Calculated properties

| Compound | System | Functional | Remark | Result |
|---|---|---|---|---|
| low-density amorphous structure of InGaZnO4 at 4.75 grams per cubic centimetre | Zn atom (bonded to 4 O; 3.86 Å from the defect) at an O vacancy (charge 0; the missing O was bonded to 1 In and 1 Ga; nearest metals In at 1.6 Å, Ga at 1.6 Å, In at 3.2 Å, Zn at 3.6 Å and Ga at 3.8 Å) | DFT (r2SCAN) | such values missed their lab check; a learned potential made the glass | C_Q(⁶⁷Zn) 22.5 MHz; asymmetry parameter of the nuclear quadrupole interaction 0.09 |
| amorphous indium gallium zinc oxide with an atomic ratio of In:Ga:Zn = 4:2:3 | Zn atom (bonded to 5 O; 2.75 Å from the defect) at interstitial H (charge -1; as a hydroxyl; nearest metals Ga at 2.4 Å, Zn at 2.6 Å, Zn at 2.8 Å, In at 2.9 Å and Ga at 3.0 Å) | DFT (r2SCAN) | such values missed their lab check; a learned potential made the glass; metals trap two of the electrons, and in HSE06 such forms are almost never as stable as charge +1 | C_Q(⁶⁷Zn) 14.8 MHz; asymmetry parameter of the nuclear quadrupole interaction 0.82 |
| a-InZnO (In:Zn = 1:5) | Zn atom (neighbours O at 1.96, 2.00 and 2.01 Å; H at 1.70 Å; nearest metal Zn at 2.87 Å; 1.7 Å from the defect) at an O vacancy holding one H (charge +1; as H on metal; the missing O was bonded to 1 In and 4 Zn; nearest metals Zn at 1.8 Å, Zn at 2.2 Å, In at 2.2 Å, Zn at 2.6 Å and Zn at 2.7 Å) | HSE06 on r²SCAN geometries | such values missed their lab check; a learned potential made the glass | C_Q(⁶⁷Zn) -14.9 MHz; asymmetry parameter of the nuclear quadrupole interaction 0.66 |
| amorphous In-Ga-Zn oxide (In:Ga:Zn = 2:2:1) | Zn atom (bonded to 4 O; 3.17 Å from the defect) at interstitial H (charge -1; as H on metal; nearest metals Ga at 1.7 Å, Zn at 1.8 Å, Zn at 2.7 Å, Ga at 3.0 Å and Ga at 3.1 Å) | LAK on r²SCAN geometries | such values missed their lab check; a learned potential made the glass; usually not the lowest form at this charge | C_Q(⁶⁷Zn) -19.6 MHz |
| a-InZnO (In:Zn = 1:3) | Zn atom (bonded to 4 O; 2.31 Å from the defect) at an O vacancy (charge +2; the missing O was bonded to 1 In and 3 Zn; nearest metals Zn at 2.0 Å, Zn at 2.3 Å, In at 2.6 Å, Zn at 2.7 Å and Zn at 3.3 Å) | HSE06 on r²SCAN geometries | such values missed their lab check; a learned potential made the glass | C_Q(⁶⁷Zn) 41.4 MHz |
| amorphous In-Ga-Zn oxide (In:Ga:Zn = 1:3:6) | Zn atom (bonded to 4 O at 1.89 to 1.97 Å), defect-free, quenched sample 2 | r²SCAN with semicore states | such values missed their lab check; a learned potential made the glass | C_Q(⁶⁷Zn) 7.7 MHz |
| amorphous indium gallium zinc oxide with an atomic ratio of In:Ga:Zn = 1:4:1 | Zn atom (bonded to 4 O at 1.92 to 2.00 Å), undefected host, quenched structure no. 2 | HSE06 on r²SCAN geometries | such values missed their lab check; a learned potential made the glass | C_Q(⁶⁷Zn) -12.0 MHz |
| a-GaZnO (Ga:Zn = 1:2) | Zn atom (bonded to 4 O; 3.70 Å from the defect) at an O vacancy (charge 0; the missing O was bonded to 2 Ga and 2 Zn; nearest metals Ga at 1.6 Å, Ga at 1.7 Å, Zn at 2.6 Å, Zn at 2.8 Å and Zn at 3.3 Å) | DFT (r2SCAN) | such values missed their lab check; a learned potential made the glass; includes a lasting rearrangement of the glass | C_Q(⁶⁷Zn) 22.6 MHz; asymmetry parameter of the nuclear quadrupole interaction 0.46 |
| amorphous indium gallium zinc oxide with an atomic ratio of In:Ga:Zn = 2:1:2 | Zn atom (bonded to 4 O; 3.77 Å from the defect) at interstitial H (charge -1; as H on metal; nearest metals Zn at 1.7 Å, In at 1.8 Å, In at 2.4 Å, In at 3.1 Å and Zn at 3.6 Å) | DFT (r2SCAN) | such values missed their lab check; a learned potential made the glass; usually not the lowest form at this charge | C_Q(⁶⁷Zn) -24.2 MHz; asymmetry parameter of the nuclear quadrupole interaction 0.56 |
| amorphous In-Zn oxide (In:Zn = 5:1) | Zn atom (bonded to 4 O; 2.67 Å from the defect) at an O vacancy holding one H (charge +1; as H on metal; the missing O was bonded to 1 In and 2 Zn; nearest metals In at 1.8 Å, Zn at 2.1 Å, Zn at 2.7 Å, In at 3.6 Å and In at 3.6 Å) | DFT (r2SCAN) | such values missed their lab check; a learned potential made the glass | C_Q(⁶⁷Zn) -25.2 MHz; asymmetry parameter of the nuclear quadrupole interaction 0.81 |
| amorphous indium gallium zinc oxide with an atomic ratio of In:Ga:Zn = 1:1:4 | Zn atom (bonded to 4 O; 3.64 Å from the defect) at an O vacancy (charge +2; the missing O was bonded to 2 Ga and 1 Zn; nearest metals Zn at 2.6 Å, Ga at 3.0 Å, Zn at 3.1 Å, Ga at 3.1 Å and In at 3.1 Å) | LAK on r²SCAN geometries | such values missed their lab check; a learned potential made the glass; includes a lasting rearrangement of the glass; the sign means little, as η is near 1 | C_Q(⁶⁷Zn) -16.6 MHz |
| amorphous indium gallium zinc oxide with an atomic ratio of In:Ga:Zn = 2:3:1 | Zn atom (bonded to 5 O; 2.77 Å from the defect) at interstitial H (charge +1; as a hydroxyl; nearest metals Ga at 2.4 Å, Zn at 2.8 Å, In at 2.8 Å, In at 3.4 Å and In at 3.5 Å) | DFT (r2SCAN) | such values missed their lab check; a learned potential made the glass | C_Q(⁶⁷Zn) -33.2 MHz; asymmetry parameter of the nuclear quadrupole interaction 0.71 |